## rhombohedral ordered CdTe0.25S0.75 (space group R3m), (11-20)-oriented surface
r²SCAN+rVV10 results
CBM depth below vacuum (semi-local functional): 4.78 eV
semilocal ionisation potential IP = E_vac − EV: 5.02 eV

## triclinic Pd4Te3Cl4 (space group P-1), (011)-oriented surface
r²SCAN+rVV10 results
CBM depth below vacuum (semi-local functional): 5.30 eV
semilocal ionisation potential IP = E_vac − EV: 6.03 eV

## FeSi-type OsSi (space group P213), (100)-oriented surface
r²SCAN+rVV10 results
remark: about 0.5 eV more on a face of like energy
CBM depth below vacuum (semi-local functional): 4.36 eV
semilocal ionisation potential IP = E_vac − EV: 4.97 eV

## rhombohedral GaLiRb2F6 (space group R-3m), (01-12)-oriented surface
DFT-r2SCAN results
CBM depth below vacuum (semi-local functional): -0.03 eV
semilocal ionisation potential IP = E_vac − EV: 7.44 eV

## hexagonal Ba3BO3As (space group P63/mmc), (10-12)-oriented surface
r²SCAN+rVV10 results
remark: about 0.8 eV more on a face of like energy
CBM depth below vacuum (semi-local functional): 0.39 eV
semilocal ionisation potential IP = E_vac − EV: 2.14 eV

## BaY2O4 (space group Pnma), (001) surface
r²SCAN+rVV10 results
CBM depth below vacuum (semi-local functional): 1.31 eV
semilocal ionisation potential IP = E_vac − EV: 5.13 eV

## monoclinic GaZnAgS3 (space group Cm), (010)-oriented surface
r²SCAN+rVV10 results
CBM depth below vacuum (semi-local functional): 4.32 eV
semilocal ionisation potential IP = E_vac − EV: 5.64 eV

## orthorhombic RaSiO3 (space group P212121), (001)-oriented surface
DFT-r2SCAN results
CBM depth below vacuum (semi-local functional): 0.51 eV
semilocal ionisation potential IP = E_vac − EV: 5.29 eV

## tetragonal Ga3CuAs2Se2 (space group P-4m2), (001)-oriented surface
r²SCAN+rVV10 results
CBM depth below vacuum (semi-local functional): 4.45 eV
semilocal ionisation potential IP = E_vac − EV: 4.79 eV

## orthorhombic InSbTe (space group Pnma), (001)-oriented surface
r²SCAN+rVV10 results
CBM depth below vacuum (semi-local functional): 4.41 eV
semilocal ionisation potential IP = E_vac − EV: 5.16 eV

## monoclinic ZnI2O6 (space group P21), (100)-oriented surface
DFT-r2SCAN results
CBM depth below vacuum (semi-local functional): 3.88 eV
semilocal ionisation potential IP = E_vac − EV: 7.81 eV

## cubic ordered Hg0.125Cd0.875Te (space group F-43m), (110)-oriented surface
r²SCAN+rVV10 results
CBM depth below vacuum (semi-local functional): 4.60 eV
semilocal ionisation potential IP = E_vac − EV: 5.46 eV

## monoclinic KC4ON3H2 (space group P21/c), (001)-oriented surface
r²SCAN+rVV10 results
CBM depth below vacuum (semi-local functional): 0.91 eV
semilocal ionisation potential IP = E_vac − EV: 5.04 eV

## orthorhombic MgRb2O2 (space group Ibam), (010)-oriented surface
r²SCAN+rVV10 results
remark: about 0.9 eV less on a face of like energy
CBM depth below vacuum (semi-local functional): -0.72 eV
semilocal ionisation potential IP = E_vac − EV: 2.52 eV

## rhombohedral Y4Ra3O9 (space group R-3), (01-12)-oriented surface
r²SCAN+rVV10 results
remark: the crystal distorts in a learned potential
CBM depth below vacuum (semi-local functional): 0.54 eV
semilocal ionisation potential IP = E_vac − EV: 4.30 eV

## monoclinic TaLaO4 (space group P2/c), (010)-oriented surface
r²SCAN+rVV10 results
CBM depth below vacuum (semi-local functional): 2.77 eV
semilocal ionisation potential IP = E_vac − EV: 7.19 eV

## monoclinic LiKSi2O5 (space group P21), (100)-oriented surface
r²SCAN+rVV10 results
CBM depth below vacuum (semi-local functional): -0.62 eV
semilocal ionisation potential IP = E_vac − EV: 4.94 eV

## Bi2MnSe4 (space group C2/m), (001) surface
r²SCAN+rVV10 results
CBM depth below vacuum (semi-local functional): 3.80 eV
semilocal ionisation potential IP = E_vac − EV: 4.80 eV

## calcite-type InBO3, (10-14)-oriented surface
DFT-r2SCAN results
CBM depth below vacuum (semi-local functional): 4.06 eV
semilocal ionisation potential IP = E_vac − EV: 7.65 eV

## orthorhombic ordered InSb0.75P0.25 (space group Pmm2), (010)-oriented surface
r²SCAN+rVV10 results
CBM depth below vacuum (semi-local functional): 4.45 eV
semilocal ionisation potential IP = E_vac − EV: 4.64 eV

## cubic perovskite AlLaO3, (110)-oriented surface
DFT-r2SCAN results
remark: about 1.4 eV less on a face of like energy; the crystal distorts in a learned potential
CBM depth below vacuum (semi-local functional): 2.67 eV
semilocal ionisation potential IP = E_vac − EV: 6.69 eV

## rhombohedral NiHg2TeO6 (space group R-3), (0001)-oriented surface
r²SCAN+U+rVV10 results
remark: about 1.0 eV more on a face of like energy
CBM depth below vacuum (semi-local functional): 5.36 eV
semilocal ionisation potential IP = E_vac − EV: 6.21 eV

## tetragonal GaKTe2 (space group I-42d), (110)-oriented surface
r²SCAN+rVV10 results
remark: about 0.4 eV more on a face of like energy
CBM depth below vacuum (semi-local functional): 2.93 eV
semilocal ionisation potential IP = E_vac − EV: 4.64 eV

## tetragonal ordered Zr0.75Ti0.25O2 (space group I-42m), (001)-oriented surface
DFT-r2SCAN results
remark: about 0.5 eV less on a face of like energy
CBM depth below vacuum (semi-local functional): 4.00 eV
semilocal ionisation potential IP = E_vac − EV: 7.95 eV